Calculated properties

HSE run on A15 Ta3Au, substitutional vanadium on the Au site, doped with 25% vanadium finished: DOS near E_F (about ±0.4 eV) = 0.530 states/eV per atom
r2SCAN+D3(BJ)-ATM+SOC run on Ba4Zn3 (R-3m) finished: DOS near E_F (about ±0.4 eV) = 1.000 states/eV per atom
LDA (VWN) run on ThCr2Si2-type BaRu2As2 (I4/mmm) finished: DOS near E_F (about ±0.4 eV) = 0.420 states/eV per atom
HSE run on Th3Pt4 (R-3) finished: DOS near E_F (about ±0.4 eV) = 0.482 states/eV per atom
optPBE-vdW run on Ti2GaN (P63/mmc), C substituting for N, 12.5% C finished: DOS near E_F (about ±0.4 eV) = 0.454 states/eV per atom
HSE run on Ti4Ru5Si (P4/mmm), neutral Si-on-Ru antisite (site 3 of 3), 40 atoms/cell finished: DOS near E_F (about ±0.4 eV) = 0.219 states/eV per atom
r²SCAN run on TiRh6Al5 (Cmmm), neutral Al vacancy (site 1 of 3), 36-atom cell finished: DOS near E_F (about ±0.4 eV) = 0.294 states/eV per atom
r²SCAN run on MgPd3P (P-1) finished: DOS near E_F (about ±0.4 eV) = 0.392 states/eV per atom
r2SCAN+rVV10 run on Sc10Ga3Bi3 (P-62m), neutral interstitial O atom, 32 atoms/cell finished: DOS near E_F (about ±0.4 eV) = 0.644 states/eV per atom
r²SCAN run on Ru2Cl5Br (Amm2), substitutional Te on the Cl site (site 1 of 3), 1 in every 20 substituted finished: DOS near E_F (about ±0.4 eV) = 0.617 states/eV per atom
r²SCAN run on SrPdAg4 (F-43m) (remark: doubtful: the average over energy may be far from the value at the Fermi level itself, and can even change the other way) finished: DOS near E_F (about ±0.4 eV) = 0.280 states/eV per atom
HSE run on Ni5In3Sn2 (Cmcm) finished: DOS near E_F (about ±0.4 eV) = 0.297 states/eV per atom
r²SCAN run on LaAu10Ag2 (P-1), neutral native La interstitial, 26 atoms/cell finished: DOS near E_F (about ±0.4 eV) = 0.331 states/eV per atom
MS1 run on Sc2Rh5CuB2 (P4/mbm) finished: DOS near E_F (about ±0.4 eV) = 0.477 states/eV per atom
rVV10 run on PtSTe (Pm) finished: DOS near E_F (about ±0.4 eV) = 0.373 states/eV per atom
r²SCAN run on ZrCu5 (P6/mmm), neutral Cu vacancy (8-fold site), 36-atom cell finished: DOS near E_F (about ±0.4 eV) = 0.615 states/eV per atom
r²SCAN run on Hf3Ta4NbC8 (P2/m), substitutional P on the C site (next to 3 Hf, 1 Nb and 2 Ta), 1 in every 16 substituted finished: DOS near E_F (about ±0.4 eV) = 0.277 states/eV per atom
r2SCAN+SOC run on Ba2Pt6SnGe (C2/m), neutral Pt interstitial, 30-atom cell finished: DOS near E_F (about ±0.4 eV) = 0.375 states/eV per atom
r²SCAN run on MnFeGa2 (P4/mmm), neutral Ga-on-Mn antisite, 32-atom cell finished: DOS near E_F (about ±0.4 eV) = 0.459 states/eV per atom, DOS spin polarization near E_F = -18.68 %, total spin magnetic moment of the cell = 41.52 Bohr magnetons, highest spin magnetic moment among all atomic sites = 3.452 Bohr magnetons
r2SCAN+D3(BJ) run on NbMoSe4 (C2/m) finished: DOS near E_F (about ±0.4 eV) = 0.513 states/eV per atom
HISS run on Sc6Sn2Si (P31m), substitutional Ti on the Sc site (12-fold site), 1 in every 18 substituted finished: DOS near E_F (about ±0.4 eV) = 0.599 states/eV per atom, DOS spin polarization near E_F = -4.01 %, total spin magnetic moment of the cell = 3.628 Bohr magnetons, highest spin magnetic moment among all atomic sites = 1.459 Bohr magnetons
HSE run on YPd5Sn (P4/mmm), substitutional Sc on the Y site, doped with 25% scandium finished: DOS near E_F (about ±0.4 eV) = 0.167 states/eV per atom
r²SCAN run on LaScNi2Sn2 (P-3m1) finished: DOS near E_F (about ±0.4 eV) = 0.534 states/eV per atom
r2SCAN+rVV10 run on TiMnFeAl (F-43m), Sn substituting for Al, 1 in 8 (remark: doubtful) finished: DOS near E_F (about ±0.4 eV) = 0.554 states/eV per atom, DOS spin polarization near E_F = -10.67 %, total spin magnetic moment of the cell = 33.43 Bohr magnetons, highest spin magnetic moment among all atomic sites = 3.373 Bohr magnetons
GGA-PBEsol run on Y3AsTe2 (P-3m1), Zr substituting for Y (next to 3 As and 3 Te), 1 in 12 finished: DOS near E_F (about ±0.4 eV) = 0.515 states/eV per atom
LDA run on FeNi3B2 (Fmm2) finished: DOS near E_F (about ±0.4 eV) = 0.774 states/eV per atom, DOS spin polarization near E_F = -28.67 %, highest spin magnetic moment among all atomic sites = 1.905 Bohr magnetons
r2SCAN+SOC run on Y8BTe4Se3 (R-3m) finished: DOS near E_F (about ±0.4 eV) = 0.344 states/eV per atom
r²SCAN run on FeNi2 (P-3m1), neutral Fe vacancy, 27-atom cell finished: DOS near E_F (about ±0.4 eV) = 0.889 states/eV per atom, DOS spin polarization near E_F = -67.58 %, total spin magnetic moment of the cell = 35.88 Bohr magnetons, highest spin magnetic moment among all atomic sites = 2.984 Bohr magnetons
HSE12 run on SrTa3O6 (R3m) finished: DOS near E_F (about ±0.4 eV) = 0.226 states/eV per atom
r²SCAN run on La9AlSn2 (P4/mmm) finished: DOS near E_F (about ±0.4 eV) = 1.153 states/eV per atom
GFN1-xTB (tight binding) run on titanium disulphide, two-dimensional structure finished: DOS near E_F (about ±0.4 eV) = 0.744 states/eV per atom
vdW-DF2 run on PtAgCu2 (I4/mmm) finished: DOS near E_F (about ±0.4 eV) = 0.283 states/eV per atom